Simulation summary

crystal; symmetry; case; theory; remark; result
GaInO4Zn; P2/m; S(O) defect, ordered cation arrangement, O site bonded to 3 In and 1 Zn at 2.12 Å on average, net magnetization 0 μB (q = +4), 1 μB (q = +3); r²SCAN; "it has rearranged away from the named sites; one charge is never the lowest (negative U); an unsure charge correction"; "offset ΔQ of the potential energy curve minima for charge states +4 and +3 7.75 amu^½ Å; ΔR_max between charge states +4 and +3 0.67 Å"
wurtzite GaN; P6_3mc; As(Ga) defect, spin-polarized, total moment 0 μB at charge state +2 and 1 μB at charge state +1; HSE06; one charge is never the lowest (negative U); "offset ΔQ of the potential energy curve minima for charge states +2 and +1 1.95 amu^½ Å; ΔR_max between charge states +2 and +1 0.34 Å"
beta-N4Si3; -; Hg(Si) defect, spin-polarized, total moment 1 μB at charge state -1 and 0 μB at charge state -2; HISS; -; "offset ΔQ of the potential energy curve minima for charge states -1 and -2 1.47 amu^½ Å; ΔR_max between charge states -1 and -2 0.09 Å"
alpha-quartz O2Si; -; (V(Si) + V(O)) complex, spin-polarized, total moment 1 μB at charge state +1 and 0 μB at charge state 0; DD-r2SCAN; one charge is never the lowest (negative U); "offset ΔQ of the potential energy curve minima for charge states +1 and 0 3.52 amu^½ Å; ΔR_max between charge states +1 and 0 0.25 Å"
beta-Ga2O3; C2/m; Fe on Ga's site, on the Ga site with 6 O neighbours at a mean 2.00 Å, net spin 5 μB at charge 0 and 4 μB at charge -1; r²SCAN; "one charge would lose its carrier to a band; this level is far from its measurements"; "offset ΔQ of the potential energy curve minima for charge states 0 and -1 1.27 amu^½ Å; ΔR_max between charge states 0 and -1 0.11 Å"
diamond cubic Si; Fd-3m; (Sn(Si) + Pt(Si)) complex, spin-polarized, total moment 1 μB at charge state +1 and 0 μB at charge state 0; r²SCAN; the spin is unsure; "offset ΔQ of the potential energy curve minima for charge states +1 and 0 2.28 amu^½ Å; ΔR_max between charge states +1 and 0 0.11 Å"
4H-CSi; -; (H(i) + P(Si)) complex, hexagonal Si site, spin moment 1 μB in charge state +1 and 0 μB in charge state 0, metastable in charge state 0; HISS; one charge is never the lowest (negative U); "offset ΔQ of the potential energy curve minima for charge states +1 and 0 1.15 amu^½ Å; ΔR_max between charge states +1 and 0 0.18 Å"
α-Al2O3; R-3c; interstitial O, net spin 0 μB at charge 0 and 1 μB at charge -1; DD-r2SCAN; one charge is never the lowest (negative U); "offset ΔQ of the potential energy curve minima for charge states 0 and -1 2.84 amu^½ Å; ΔR_max between charge states 0 and -1 0.32 Å"
zinc-blende SiGe; F-43m; Mn on Si's site, an ordered alloy, net spin 3 μB at charge 0 and 4 μB at charge -1; r²SCAN; may be a broken-symmetry spin state; "offset ΔQ of the potential energy curve minima for charge states 0 and -1 1.75 amu^½ Å; ΔR_max between charge states 0 and -1 0.07 Å"
baddeleyite-type HfO2; -; (H(i) + La(Hf)) complex, spin-polarized, total moment 0 μB at charge state 0 and 1 μB at charge state -1; HSE06; one charge is never the lowest (negative U); "offset ΔQ of the potential energy curve minima for charge states 0 and -1 2.24 amu^½ Å; ΔR_max between charge states 0 and -1 0.17 Å"
baddeleyite (O2Zr); -; S(O) defect, 3-fold Zr-coordinated O site, mean distance 2.09 Å, total magnetic moment 0 μB for q = +6 and 1 μB for q = +5, metastable configuration for q = +6; r²SCAN; "it has rearranged away from the named sites; one charge is never the lowest (negative U); an unsure charge correction"; "offset ΔQ of the potential energy curve minima for charge states +6 and +5 10.13 amu^½ Å; ΔR_max between charge states +6 and +5 1.97 Å"
an O vacancy near the interface of amorphous Al2O3 on amorphous InGa3Zn2O8; -; 6.3 Å into the amorphous InGa3Zn2O8 from interface 1, at a site bonded to 1 Ga + 2 In + 1 Zn; HSE06; "one site in one model; one charge is only metastable; the glass itself may hold the carrier; a lower structure may be missing; this method missed its lab check; includes rebonding"; total mass-weighted displacement, +2/0 15.6 amu^½ Å